MgPb₃Se₂Te₂ (space group R3m, #160), (101̄0) plane strained biaxially by -3%, remaining dimensions unchanged by r2SCAN meta-GGA => computed E_gap 0.66 eV
Ba2ScBiN6 (space group P4/mmm), +0.8% uniaxial strain along [110] by DFT (PBEsol) => computed E_gap 0.00 eV
CaCsH₄Rb (space group Cmcm, #63) by r2SCAN0 => computed E_gap 5.18 eV
silver orthotellurate (space group R3̄, #148) by r2SCAN0 => computed E_gap 2.14 eV
Ag₂BaGeSSe₃ (space group Cm, #8) by HSE06 hybrid DFT => computed E_gap 1.11 eV
AgAsCa (space group I4₁md, #109) by SCAN => computed E_gap 0.00 eV
dicalcium manganate (space group I4/mmm, #139) by WC (remark: not the ground state) => computed E_gap 0.00 eV
Cd₆S₅Se (space group C222, #21) by r2SCANh => computed E_gap 1.99 eV